Simulation summary

With r2SCAN+U, at the excited state's structure, we obtain for calcio-olivine (Ca2SiO4) an energy separation from the Eu²⁺ 5d level up to the CBM of 0.93 eV.